Computed values

[LAK on r2SCAN geometries] P63mc 4H-SiC with 6.25% B occupancy of the Si sublattice (3.0×10²¹ cm⁻³), periodic array of neutral dopants, site beside 4 C (hexagonal), at the undoped r2SCAN lattice, site symmetry 3m, no spin-orbit coupling (remark: not checked against measurements; another form is close in energy, and other methods may prefer it; the Fermi level is uncertain): Fermi level below the valence band edge = 0.349 eV, Fermi level below the conduction band edge = 3.267 eV